Formula  Symmetry  Theory  Remark  Result  experiment
tetragonal BeIn2Te4 (103)  I-4  r2SCAN+rVV10  -  surface formation energy 0.5 J/m²  -
monoclinic CuMg2V2O8 (10-1)  P2_1/c  r2SCAN+rVV10  -  surface formation energy 1.1 J/m²  -
half-Heusler ScAuPb  -  r²SCAN  -  cell volume per atom 24 Å^3/atom  -
monoclinic GaAl7N8  Cm  DD-RSH-CAM with spin-orbit coupling  -  calculated band gap 6.0 eV  -
orthorhombic RbAuO2  Cmcm  r²SCAN  -  formation enthalpy -0.9 eV/atom  -
orthorhombic K2PO3F  Pnma  r²SCAN  -  shear modulus 15 GPa; elastic modulus (E) 39 GPa  -
monoclinic Y2Ir2Ge  C2/c  derived from r2SCAN and from the RPA on formation and cohesion (on r2SCAN's orbitals)  -  ΔE_f(RPA) − ΔE_f(DFT) 0.01 eV/atom  -
tetragonal NdFeSi  P4/nmm  PBEsol  4f moments left out  magnetic moment 0.0 μB/atom  saturation moment per atom 0.467 μB (PbFCl type)